Simulation summary

| crystal | symmetry | theory | remark | enthalpy of mixing ΔH_mix from the P-3m1 end members Sc2InN3 and Sc2AlN3 [meV per atom] |
|---|---|---|---|---|
| monoclinic Sc4AlInN6 | C2/m | LAK | doubtful: it includes the strain energy of another functional's geometry | 31.84 |